DFT results

FeB-type LaSi (space group Pnma)
functional: DFT (r2SCAN)
maximum atomic magnetic moment μ<sub>max</sub>: 0.08 Bohr magnetons
volume magnetization μ<sub>0M</sub>: 0.00 T
absolute value of the spin polarization at E<sub>F</sub>: 0.00 %
ferromagnetic stabilization energy relative to the lowest competing magnetic order: -8 meV per magnetic atom

Mo<sub>8</sub>IrSc<sub>7</sub>O<sub>32</sub> (space group No. 1)
functional: r²SCAN+U
remark: the magnetic order is undecided
maximum atomic magnetic moment μ<sub>max</sub>: 1.03 Bohr magnetons
volume magnetization μ<sub>0M</sub>: 0.13 T

Mo<sub>32</sub>O<sub>47</sub> (space group No. 5)
functional: r²SCAN+U
maximum atomic magnetic moment μ<sub>max</sub>: 1.70 Bohr magnetons
volume magnetization μ<sub>0M</sub>: 0.00 T
ferromagnetic stabilization energy relative to the lowest competing magnetic order: -215 meV per magnetic atom

Cs<sub>3</sub>VMo<sub>2</sub>S<sub>6</sub>O<sub>24</sub> (space group No. 147)
functional: PBE0
remark: the magnetic order is undecided
maximum atomic magnetic moment μ<sub>max</sub>: 1.75 Bohr magnetons
volume magnetization μ<sub>0M</sub>: 0.16 T
ferromagnetic stabilization energy relative to the lowest competing magnetic order: 0.0 meV per magnetic atom

TiMnO<sub>4</sub> (space group No. 65)
functional: hybrid DFT (HSE06)
maximum atomic magnetic moment μ<sub>max</sub>: 2.60 Bohr magnetons
volume magnetization μ<sub>0M</sub>: 0.00 T
ferromagnetic stabilization energy relative to the lowest competing magnetic order: -6 meV per magnetic atom

CaY12Zr2MoO24 (space group P-1)
functional: DFT (r2SCAN)
remark: the magnetic order is undecided
maximum atomic magnetic moment μ<sub>max</sub>: 2.17 Bohr magnetons
volume magnetization μ<sub>0M</sub>: 0.08 T
ferromagnetic stabilization energy relative to the lowest competing magnetic order: -1 meV per magnetic atom

VRu2Ir (space group Cmcm)
functional: DFT (r2SCAN)
maximum atomic magnetic moment μ<sub>max</sub>: 0.53 Bohr magnetons
volume magnetization μ<sub>0M</sub>: 0.08 T
absolute value of the spin polarization at E<sub>F</sub>: 8 %
ferromagnetic stabilization energy relative to the lowest competing magnetic order: 12 meV per magnetic atom

Nb<sub>32</sub>CrBa<sub>3</sub>O<sub>56</sub> (space group No. 6)
functional: DFT (r2SCAN)
remark: the magnetic order is undecided
maximum atomic magnetic moment μ<sub>max</sub>: 2.99 Bohr magnetons
volume magnetization μ<sub>0M</sub>: 0.04 T

CuNi<sub>15</sub>La<sub>47</sub>C (space group No. 8)
functional: DFT (r2SCAN)
remark: the magnetic order is undecided
maximum atomic magnetic moment μ<sub>max</sub>: 0.07 Bohr magnetons
volume magnetization μ<sub>0M</sub>: 0.01 T
absolute value of the spin polarization at E<sub>F</sub>: 4 %

CdPt<sub>4</sub>Fe (space group No. 123)
functional: DFT (r2SCAN)
remark: the magnetic order is undecided
maximum atomic magnetic moment μ<sub>max</sub>: 3.41 Bohr magnetons
volume magnetization μ<sub>0M</sub>: 0.52 T
absolute value of the spin polarization at E<sub>F</sub>: 31 %
ferromagnetic stabilization energy relative to the lowest competing magnetic order: 0.0 meV per magnetic atom

Ni<sub>4</sub>Li<sub>2</sub>O<sub>5</sub> (space group No. 186)
functional: r²SCAN+U+rVV10
maximum atomic magnetic moment μ<sub>max</sub>: 1.67 Bohr magnetons
volume magnetization μ<sub>0M</sub>: 0.00 T
ferromagnetic stabilization energy relative to the lowest competing magnetic order: -82 meV per magnetic atom

Ba4Y2Cu7O14 (space group Cmmm)
functional: DFT (r2SCAN)
maximum atomic magnetic moment μ<sub>max</sub>: 0.50 Bohr magnetons
volume magnetization μ<sub>0M</sub>: 0.00 T
absolute value of the spin polarization at E<sub>F</sub>: 47 %
ferromagnetic stabilization energy relative to the lowest competing magnetic order: -55 meV per magnetic atom

NiZnB<sub>2</sub>O<sub>5</sub> (space group No. 2)
functional: hybrid DFT (HSE06)
remark: the magnetic order is undecided
maximum atomic magnetic moment μ<sub>max</sub>: 1.73 Bohr magnetons
volume magnetization μ<sub>0M</sub>: 0.00 T
ferromagnetic stabilization energy relative to the lowest competing magnetic order: 0.0 meV per magnetic atom

Ni<sub>4</sub>O<sub>5</sub>H<sub>3</sub>F (space group No. 10)
functional: r²SCAN+U
maximum atomic magnetic moment μ<sub>max</sub>: 1.75 Bohr magnetons
volume magnetization μ<sub>0M</sub>: 0.21 T
ferromagnetic stabilization energy relative to the lowest competing magnetic order: -54 meV per magnetic atom

Ru<sub>3</sub>Co<sub>3</sub>W<sub>2</sub> (space group No. 6)
functional: DFT (r2SCAN)
maximum atomic magnetic moment μ<sub>max</sub>: 1.34 Bohr magnetons
volume magnetization μ<sub>0M</sub>: 0.00 T
absolute value of the spin polarization at E<sub>F</sub>: 0.00 %

Fe6AlGe (space group P-6m2)
functional: DFT (r2SCAN)
maximum atomic magnetic moment μ<sub>max</sub>: 2.65 Bohr magnetons
volume magnetization μ<sub>0M</sub>: 1.80 T
absolute value of the spin polarization at E<sub>F</sub>: 25 %
ferromagnetic stabilization energy relative to the lowest competing magnetic order: 58 meV per magnetic atom

Co<sub>5</sub>Li<sub>4</sub>Ge<sub>3</sub>O<sub>16</sub> (space group No. 3)
functional: r²SCAN+U
maximum atomic magnetic moment μ<sub>max</sub>: 1.04 Bohr magnetons
volume magnetization μ<sub>0M</sub>: 0.00 T
ferromagnetic stabilization energy relative to the lowest competing magnetic order: -2 meV per magnetic atom

VSc<sub>2</sub>Te<sub>3</sub> (space group No. 193)
functional: r²SCAN+rVV10
maximum atomic magnetic moment μ<sub>max</sub>: 2.62 Bohr magnetons
volume magnetization μ<sub>0M</sub>: 0.00 T
absolute value of the spin polarization at E<sub>F</sub>: 0.00 %
ferromagnetic stabilization energy relative to the lowest competing magnetic order: -86 meV per magnetic atom

hexagonal NiTe
functional: DFT (r2SCAN)
remark: the magnetic order is undecided
maximum atomic magnetic moment μ<sub>max</sub>: 0.46 Bohr magnetons
volume magnetization μ<sub>0M</sub>: 0.00 T
absolute value of the spin polarization at E<sub>F</sub>: 0.00 %
ferromagnetic stabilization energy relative to the lowest competing magnetic order: -2 meV per magnetic atom

CoMnSc (space group No. 74)
functional: DFT (r2SCAN)
maximum atomic magnetic moment μ<sub>max</sub>: 3.16 Bohr magnetons
volume magnetization μ<sub>0M</sub>: 0.94 T
absolute value of the spin polarization at E<sub>F</sub>: 26 %
ferromagnetic stabilization energy relative to the lowest competing magnetic order: 62 meV per magnetic atom

PbTlPt<sub>24</sub>Ni<sub>6</sub> (space group No. 123)
functional: DFT (r2SCAN)
remark: the magnetic order is undecided
maximum atomic magnetic moment μ<sub>max</sub>: 1.21 Bohr magnetons
volume magnetization μ<sub>0M</sub>: 0.27 T
absolute value of the spin polarization at E<sub>F</sub>: 2 %
ferromagnetic stabilization energy relative to the lowest competing magnetic order: 1 meV per magnetic atom

Ag3CrF6 (space group P21/c)
functional: DFT (r2SCAN)
remark: the magnetic order is undecided
maximum atomic magnetic moment μ<sub>max</sub>: 2.40 Bohr magnetons
volume magnetization μ<sub>0M</sub>: 0.25 T
ferromagnetic stabilization energy relative to the lowest competing magnetic order: 0.0 meV per magnetic atom

Mo<sub>2</sub>FeBa<sub>3</sub>O<sub>12</sub> (space group No. 15)
functional: DFT (r2SCAN)
maximum atomic magnetic moment μ<sub>max</sub>: 1.28 Bohr magnetons
volume magnetization μ<sub>0M</sub>: 0.00 T
ferromagnetic stabilization energy relative to the lowest competing magnetic order: -2 meV per magnetic atom

Sr16CuCo7Mo8O48 (space group P-1)
functional: r²SCAN+U
maximum atomic magnetic moment μ<sub>max</sub>: 2.61 Bohr magnetons
volume magnetization μ<sub>0M</sub>: 0.02 T
ferromagnetic stabilization energy relative to the lowest competing magnetic order: -8 meV per magnetic atom